Calculated properties

* L10 NiPt, -1.2% biaxial strain parallel to (100): r2SCAN-L volume 13.2 Å³/atom